Computed values

When CaAg2RuF8 (P2/m) is calculated with r2SCAN meta-GGA, the 4d orbital population per Ag atom (occupied states) is 9.9, the VBM-referenced center of mass of the occupied Ag 4d partial DOS is -1.10 eV, the 4d orbital population per Ru atom (occupied states) is 5.6, the VBM-referenced center of mass of the occupied Ru 4d partial DOS is -3.65 eV, the 2p orbital population per F atom (occupied states) is 5.6 and the VBM-referenced center of mass of the occupied F 2p partial DOS is -4.47 eV. We ran r2SCAN meta-GGA on ScB4 (P4/mbm) and found that its 3d orbital population per Sc atom (occupied states) is 1.7, its centroid of the occupied Sc 3d PDOS (EF = 0) is -3.19 eV, its 2p orbital population per B atom (occupied states) is 2.5 and its centroid of the occupied B 2p PDOS (EF = 0) is -5.58 eV. When Sr2InZrS5 (Cmc21) is calculated with r2SCAN meta-GGA, the 5s orbital population per In atom (occupied states) is 0.9, the VBM-referenced center of mass of the occupied In 5s partial DOS is -8.63 eV, the 5p orbital population per In atom (occupied states) is 1.6, the 4d orbital population per Zr atom (occupied states) is 2.8, the 3p orbital population per S atom (occupied states) is 5.0 and the VBM-referenced center of mass of the occupied S 3p partial DOS is -4.24 eV. We ran r2SCAN meta-GGA on YZrRuIr (F-43m) and found that its 5d orbital population per Ir atom (occupied states) is 8.0 and its centroid of the occupied Ir 5d PDOS (EF = 0) is -3.29 eV. When HfTi4N6 (Cmcm) is calculated with r2SCAN meta-GGA, the 5d orbital population per Hf atom (occupied states) is 2.0, the centroid of the occupied Hf 5d PDOS (EF = 0) is -4.80 eV, the 3d orbital population per Ti atom (occupied states) is 2.3, the centroid of the occupied Ti 3d PDOS (EF = 0) is -4.32 eV, the 2p orbital population per N atom (occupied states) is 4.2 and the centroid of the occupied N 2p PDOS (EF = 0) is -4.63 eV. When Sr3AuSn3 (C2/m) is calculated with r2SCAN meta-GGA, the 5d orbital population per Au atom (occupied states) is 9.7, the centroid of the occupied Au 5d PDOS (EF = 0) is -4.53 eV, the 5s orbital population per Sn atom (occupied states) is 1.6, the centroid of the occupied Sn 5s PDOS (EF = 0) is -7.20 eV, the 5p orbital population per Sn atom (occupied states) is 3.6 and the centroid of the occupied Sn 5p PDOS (EF = 0) is -1.91 eV. When WPt2Cu (P4/mmm) is calculated with r2SCAN meta-GGA, the 5d orbital population per W atom (occupied states) is 4.9, the centroid of the occupied W 5d PDOS (EF = 0) is -3.42 eV, the 5d orbital population per Pt atom (occupied states) is 8.9, the centroid of the occupied Pt 5d PDOS (EF = 0) is -4.10 eV, the 3d orbital population per Cu atom (occupied states) is 9.7 and the centroid of the occupied Cu 3d PDOS (EF = 0) is -2.42 eV. When ErAl2Ge2 (P-3m1) is calculated with r2SCAN meta-GGA, the 4p orbital population per Ge atom (occupied states) is 3.2 and the centroid of the occupied Ge 4p PDOS (EF = 0) is -3.80 eV. When PdCuZn6 (R-3m) is calculated with r2SCAN meta-GGA, the 4d orbital population per Pd atom (occupied states) is 9.6, the centroid of the occupied Pd 4d PDOS (EF = 0) is -3.61 eV, the 3d orbital population per Cu atom (occupied states) is 9.8, the centroid of the occupied Cu 3d PDOS (EF = 0) is -3.54 eV, the 3d orbital population per Zn atom (occupied states) is 10 and the centroid of the occupied Zn 3d PDOS (EF = 0) is -8.00 eV. We ran r2SCAN meta-GGA on SrNiRhSb2 (P4/nmm) and found that its 3d orbital population per Ni atom (occupied states) is 9.0, its centroid of the occupied Ni 3d PDOS (EF = 0) is -1.62 eV, its 4d orbital population per Rh atom (occupied states) is 8.6, its centroid of the occupied Rh 4d PDOS (EF = 0) is -2.64 eV, its 5s orbital population per Sb atom (occupied states) is 1.6 and its centroid of the occupied Sb 5s PDOS (EF = 0) is -10.01 eV. When CaFeP4O12 (C2/c) is calculated with r2SCAN+U, the 3d orbital population per Fe atom (occupied states) is 6.2, the VBM-referenced center of mass of the occupied Fe 3d partial DOS is -3.09 eV, the 3p orbital population per P atom (occupied states) is 1.1, the VBM-referenced center of mass of the occupied P 3p partial DOS is -7.36 eV, the 2p orbital population per O atom (occupied states) is 5.0 and the VBM-referenced center of mass of the occupied O 2p partial DOS is -4.73 eV. We ran r2SCAN meta-GGA on Ni5Ga3Si2 (Cmcm) and found that its 3d orbital population per Ni atom (occupied states) is 8.9, its centroid of the occupied Ni 3d PDOS (EF = 0) is -2.45 eV, its 4s orbital population per Ga atom (occupied states) is 1.1, its centroid of the occupied Ga 4s PDOS (EF = 0) is -7.41 eV, its 4p orbital population per Ga atom (occupied states) is 2.3 and its centroid of the occupied Ga 4p PDOS (EF = 0) is -4.64 eV. We ran r2SCAN+rVV10 on CuNb4Te2Se6 (C2/m) and found that its 5p orbital population per Te atom (occupied states) is 4.1, its centroid of the occupied Te 5p PDOS (EF = 0) is -2.61 eV, its 4p orbital population per Se atom (occupied states) is 4.4 and its centroid of the occupied Se 4p PDOS (EF = 0) is -3.47 eV. When ScMnRu2 (P4/mmm) is calculated with r2SCAN meta-GGA, the 3d orbital population per Sc atom (occupied states) is 1.9, the centroid of the occupied Sc 3d PDOS (EF = 0) is -2.24 eV, the 3d orbital population per Mn atom (occupied states) is 5.5, the centroid of the occupied Mn 3d PDOS (EF = 0) is -2.73 eV, the 4d orbital population per Ru atom (occupied states) is 7.5 and the centroid of the occupied Ru 4d PDOS (EF = 0) is -2.11 eV. When Sr6Sb3P (P21/c) is calculated with r2SCAN+rVV10, the 5s orbital population per Sb atom (occupied states) is 1.8, the VBM-referenced center of mass of the occupied Sb 5s partial DOS is -7.78 eV, the 5p orbital population per Sb atom (occupied states) is 4.9, the VBM-referenced center of mass of the occupied Sb 5p partial DOS is -0.87 eV, the 3p orbital population per P atom (occupied states) is 5.0 and the VBM-referenced center of mass of the occupied P 3p partial DOS is -1.18 eV. When Ti2TaMo (Immm) is calculated with r2SCAN meta-GGA, the 3d orbital population per Ti atom (occupied states) is 2.9, the centroid of the occupied Ti 3d PDOS (EF = 0) is -1.35 eV, the 5d orbital population per Ta atom (occupied states) is 4.0, the centroid of the occupied Ta 5d PDOS (EF = 0) is -1.82 eV, the 4d orbital population per Mo atom (occupied states) is 5.5 and the centroid of the occupied Mo 4d PDOS (EF = 0) is -1.86 eV.